{"formula": "the reaction HI* → H* + I* on Ru(0001) precovered with 1.3 cod per nm²", "case": "1.59 nm² cell, cod: 1,5-cyclooctadiene", "xc": "rev-vdW-DF2", "remark": "the saddle is mainly another motion than the bond's breaking", "I-H distance in the transition state (breaking bond) [Å]": 1.69, "magnitude of the transition state's imaginary frequency (rigid slab) [cm-1]": 150, "net Bader charge on the adsorbate in the transition state [e]": 0.05, "zero-point correction to the forward barrier [eV]": -0.01}